Compound & Symmetry & Method & Total magnetic moment per atom [Bohr magnetons per atom] \\
\hline
LuNaF$_{4}$ & #166 & DFT-r2SCAN & 0.00 \\